DFT results

DFT-PBEsol predicts that the (110) surface of TiV4Pt5 (space group P4/mmm) (5.7 Å film) has a magnetic moment of 0.08 Bohr magnetons per atom.